First-principles data

DFT-r2SCAN run on KSr₄(BO₃)₃ (Ama2) finished: total magnetic moment per atom = 0.00 μB per atom
DFT-r2SCAN run on A15 V₃Pt finished: total magnetic moment per atom = 0.00 μB per atom
DFT-r2SCAN run on U₃Co₂Si₇ (Cmmm) finished: total magnetic moment per atom = 0.00 μB per atom
DFT-r2SCAN run on Ni₂CuB (C2/m) finished: total magnetic moment per atom = 0.00 μB per atom
r2SCAN+rVV10 run on Rb₃Br₂Cl (I4/mmm) finished: total magnetic moment per atom = 0.00 μB per atom
DFT-r2SCAN run on CuGa₂AsS₂ (I-4m2) finished: total magnetic moment per atom = 0.00 μB per atom
DFT-r2SCAN run on TiMoTc₂ (Fm-3m) finished: total magnetic moment per atom = 0.00 μB per atom
DFT-r2SCAN run on Hf₄Ni₄Si₇ (I4/mmm) finished: total magnetic moment per atom = 0.00 μB per atom
r2SCAN+rVV10 run on EuY2O4 (Fd-3m) finished: total magnetic moment per atom = 0.00 μB per atom
r2SCAN+rVV10 run on CaYBiSe₄ (P2/m) finished: total magnetic moment per atom = 0.00 μB per atom
DFT-r2SCAN run on Ag₃CuCl₄ (Pmn2₁) finished: total magnetic moment per atom = 0.00 μB per atom
HSE06+D3 run on Ba12Ga3O5 (Ia-3d) finished: total magnetic moment per atom = 0.00 μB per atom
DFT-r2SCAN run on one-dimensional long-period superstructure PdCu3 (P4/mmm) finished: total magnetic moment per atom = 0.00 μB per atom
r2SCAN+rVV10 run on Sr2Bi (I4/mmm) finished: total magnetic moment per atom = 0.00 μB per atom
optB86b-vdW run on Na₂PtSe₂ (Cmc2₁) finished: total magnetic moment per atom = 0.00 μB per atom
DFT-HSE06 run on trilead bis(orthophosphate) (C2/c) finished: total magnetic moment per atom = 0.00 μB per atom
DFT-r2SCAN run on V₆Si₅ (Ibam) finished: total magnetic moment per atom = 0.12 μB per atom
r2SCAN+rVV10 run on LuScO₂I₂ (C2/m) finished: total magnetic moment per atom = 0.00 μB per atom
r2SCAN+D4 run on LaBiOSe₂ (P4/nmm) finished: total magnetic moment per atom = 0.00 μB per atom
r2SCAN+U run on Al₄V₂O₉ (P-3c1) finished: total magnetic moment per atom = 0.00 μB per atom
DFT-r2SCAN run on barium hexafluoronickelate(IV) (R-3m) finished: total magnetic moment per atom = 0.00 μB per atom
r2SCAN+rVV10 run on α-titanium finished: total magnetic moment per atom = 0.00 μB per atom
DFT-r2SCAN run on LaSiO (P4/nmm) finished: total magnetic moment per atom = 0.00 μB per atom
DFT-r2SCAN run on Cu2ScTe3 (C2/m) finished: total magnetic moment per atom = 0.00 μB per atom
DFT-r2SCAN run on URu2Pt (P4/mmm) finished: total magnetic moment per atom = 0.00 μB per atom
DFT-r2SCAN run on KLi₃SiO₄ (I4/m) finished: total magnetic moment per atom = 0.00 μB per atom
r2SCAN+rVV10 run on NaTbSi2O6 (P-1) (remark: 4f moments left out) finished: total magnetic moment per atom = 0.00 μB per atom
DFT-HSE06 run on GaOF (P41212) finished: total magnetic moment per atom = 0.00 μB per atom
r2SCAN0 run on Ag₈Bi₇ScF₃₂ (I4/mmm) finished: total magnetic moment per atom = 0.00 μB per atom
DFT-HSE06 run on NaAg₇Al₈O₁₆ (P-6m2) finished: total magnetic moment per atom = 0.00 μB per atom
r2SCAN+rVV10 run on Y₅Al₂Sn (I4/mcm) (remark: the magnetic order is undecided) finished: total magnetic moment per atom = 0.09 μB per atom
DFT-r2SCAN run on Rb2MoS4 (Pnma) finished: total magnetic moment per atom = 0.00 μB per atom